First-principles data

[scalar-relativistic PBE0] an isolated pair of neutral Ar and Re atoms, lowest electronic state found, head-on collision, by centre-of-mass energy (remark: not checked against measurements; lacks spin-orbit coupling, which matters here): turning-point distance for a collision energy of 1 eV = 2.420 Å, turning-point distance for a collision energy of 3 eV = 2.025 Å, turning-point distance for a collision energy of 10 eV = 1.666 Å, turning-point distance for a collision energy of 30 eV = 1.376 Å, turning-point distance for a collision energy of 100 eV = 1.080 Å
[scalar-relativistic CCSD(T)] single gas-phase pair of neutral Ga and Pt atoms, energies in the center-of-mass system, collision at zero impact parameter, lowest state found (remark: not checked against measurements; lacks spin-orbit coupling, which matters here): turning-point distance for a collision energy of 1 eV = 1.747 Å, turning-point distance for a collision energy of 3 eV = 1.688 Å, turning-point distance for a collision energy of 10 eV = 1.557 Å, turning-point distance for a collision energy of 30 eV = 1.374 Å, turning-point distance for a collision energy of 100 eV = 1.133 Å
[scalar-relativistic PBE0] single gas-phase pair of neutral Zn and Tc atoms, energies in the center-of-mass system, collision at zero impact parameter, lowest state found (remark: not checked against measurements): turning-point distance for a collision energy of 1 eV = 2.030 Å, turning-point distance for a collision energy of 3 eV = 1.844 Å, turning-point distance for a collision energy of 10 eV = 1.595 Å, turning-point distance for a collision energy of 30 eV = 1.343 Å, turning-point distance for a collision energy of 100 eV = 1.064 Å, turning-point distance for a collision energy of 300 eV = 0.826 Å
[scalar-relativistic r²SCAN] an isolated pair of neutral V and Se atoms, lowest electronic state found, head-on collision, by centre-of-mass energy (remark: not checked against measurements; r2SCAN's free V atom has a configuration that isn't the lowest in CCSD(T)): turning-point distance for a collision energy of 1 eV = 1.681 Å, turning-point distance for a collision energy of 3 eV = 1.622 Å, turning-point distance for a collision energy of 10 eV = 1.483 Å, turning-point distance for a collision energy of 30 eV = 1.284 Å, turning-point distance for a collision energy of 100 eV = 1.022 Å
[scalar-relativistic ωB97M-V] an isolated pair of neutral O and Lu atoms, lowest electronic state found, head-on collision, by centre-of-mass energy (remark: not checked against measurements): turning-point distance for a collision energy of 1 eV = 1.350 Å, turning-point distance for a collision energy of 3 eV = 1.312 Å, turning-point distance for a collision energy of 10 eV = 1.215 Å, turning-point distance for a collision energy of 30 eV = 1.061 Å, turning-point distance for a collision energy of 100 eV = 0.858 Å, turning-point distance for a collision energy of 300 eV = 0.670 Å
[scalar-relativistic r²SCAN] single gas-phase pair of neutral Rh and Ta atoms, energies in the center-of-mass system, collision at zero impact parameter, lowest state found (remark: not checked against measurements): turning-point distance for a collision energy of 300 eV = 0.940 Å, turning-point distance for a collision energy of 1000 eV = 0.716 Å, turning-point distance for a collision energy of 3000 eV = 0.529 Å
[scalar-relativistic PBE0] homonuclear pair of neutral rhenium atoms in isolation, energies in the center-of-mass system, collision at zero impact parameter, lowest state found (remark: not checked against measurements; lacks spin-orbit coupling, which matters here): turning-point distance for a collision energy of 1 eV = 1.752 Å, turning-point distance for a collision energy of 3 eV = 1.692 Å, turning-point distance for a collision energy of 10 eV = 1.573 Å, turning-point distance for a collision energy of 30 eV = 1.413 Å, turning-point distance for a collision energy of 100 eV = 1.197 Å
[scalar-relativistic ωB97M-V] single gas-phase pair of neutral Ni and Zn atoms, energies in the center-of-mass system, collision at zero impact parameter, lowest state found (remark: not checked against measurements): turning-point distance for a collision energy of 1000 eV = 0.538 Å, turning-point distance for a collision energy of 3000 eV = 0.3833 Å
[scalar-relativistic PBE0] single gas-phase pair of neutral Ar and Y atoms, energies in the center-of-mass system, collision at zero impact parameter, lowest state found (remark: not checked against measurements): turning-point distance for a collision energy of 1 eV = 2.376 Å, turning-point distance for a collision energy of 3 eV = 2.062 Å, turning-point distance for a collision energy of 10 eV = 1.726 Å, turning-point distance for a collision energy of 30 eV = 1.415 Å, turning-point distance for a collision energy of 100 eV = 1.081 Å, turning-point distance for a collision energy of 300 eV = 0.809 Å
[scalar-relativistic CCSD(T)] single gas-phase pair of neutral Nb and Sb atoms, energies in the center-of-mass system, collision at zero impact parameter, lowest state found (remark: not checked against measurements): turning-point distance for a collision energy of 1 eV = 2.010 Å, turning-point distance for a collision energy of 3 eV = 1.928 Å, turning-point distance for a collision energy of 10 eV = 1.759 Å, turning-point distance for a collision energy of 30 eV = 1.523 Å, turning-point distance for a collision energy of 100 eV = 1.225 Å, turning-point distance for a collision energy of 300 eV = 0.952 Å
[scalar-relativistic r²SCAN] single gas-phase pair of neutral Sb and I atoms, energies in the center-of-mass system, collision at zero impact parameter, lowest state found (remark: not checked against measurements): turning-point distance for a collision energy of 1 eV = 2.128 Å, turning-point distance for a collision energy of 3 eV = 2.036 Å, turning-point distance for a collision energy of 10 eV = 1.846 Å, turning-point distance for a collision energy of 30 eV = 1.597 Å, turning-point distance for a collision energy of 100 eV = 1.281 Å, turning-point distance for a collision energy of 300 eV = 1.013 Å
[scalar-relativistic LDA] single gas-phase pair of neutral Ni and Hg atoms, energies in the center-of-mass system, collision at zero impact parameter, lowest state found (remark: not checked against measurements): turning-point distance for a collision energy of 1000 eV = 0.660 Å, turning-point distance for a collision energy of 3000 eV = 0.4852 Å